DFT results

RPBE//r²SCAN+rVV10 run on InF3 (01-12), ligand transfer F* + SiCl4 → Cl* + SiFCl3, which hands Cl to a top In atom (originally bonded to 6 F; already with 1 Cl in place of as many F), lateral cell area of 1.17 nm² (remark: not checked against measurements) finished: adsorption energy before reaction (negative if bound) = 0.40 eV, energy of reaction from isolated reactants to desorbed products, with the surface in its most stable structure found = -0.28 eV
LAK with a full core hole on r²SCAN geometries run on amorphous In-Zn oxide (In:Zn = 1:2), O atom (neighbours Zn at 1.93 Å (which has 4 O), Zn at 2.05 Å (4 O), Zn at 2.05 Å (4 O), Zn at 2.10 Å (5 O)), defect-free, quenched sample 3, rearranged to a lower form, 1 eV broadening, energy scale calibrated to ZnO's measured peak (remark: such values missed their lab check; a learned potential made the glass) finished: O K-edge absorption onset at a cross section of 0.25 Mb = 531.63 eV, O K-edge absorption centroid position in the 528–548 eV window = 538.65 eV, O K-edge XAS peak position (1st of 3 peaks) = 534.0 eV, photon energy of O K-edge absorption peak 2 of 3 = 539.9 eV, position of the 3rd of 3 oxygen K-edge X-ray absorption peaks = 546.2 eV